First-principles data

## AlMg₂Si₂N₅ in Cmc2₁, orthorhombic, non-spin-polarized
DFT (r2SCAN) results
formation energy: -1.35 eV/atom

## Cu₅Ti₄B₆ in Cmmm, orthorhombic
DFT (PBE) results
density: 6.17 g/cm³
energy above competing phases: 41 meV/atom
cohesive energy: 5.71 eV/atom
states at Fermi level: 0.37 per eV per atom

## Ir₂Hf₃ in P4/mbm, tetragonal
DFT (PBE) results
magnetic moment: 0.00 μB/atom

## AlYO₃ in Pmc2₁, orthorhombic
DFT (r2SCAN) results
magnetic moment: 0.00 μB/atom

## Li₆SbAs in I4₁/amd, tetragonal
an optimally tuned hybrid (PBE-based, with a spin-orbit correction) results
theoretical excess of the least direct gap over the band gap, by the optimally tuned hybrid: 0.09 eV

## Cr₂ScK₄F₁₂ in I4₁md, tetragonal
DFT (r2SCAN) results
largest atomic moment: 3.05 μB
magnetisation: 0.00 T
lead of parallel spins over the best other order: -8 meV per magnetic atom

## Si₂H₆O₂ in P2₁, monoclinic
r2SCAN+rVV10 results
density: 1.41 g/cm³
energy above competing phases: 124 meV/atom
cohesive energy: 3.73 eV/atom

## Sr₂C₂S in C2/m, monoclinic
DFT (r2SCAN) results
theoretical least direct gap: 2.98 eV